Simulation summary

ordered Sc0.5Ga0.5N (R-3m), constrained to the ScInN2 lattice | GGA-PBEsol | mean distance to the nearest neighbour: 2.272 Å | mean distance from the Ga site to its 6 nearest neighbours: 2.262 Å
OSn (Pmn21), (010) plane strained biaxially by -3% | LAK | electron effective mass: 0.32 electron masses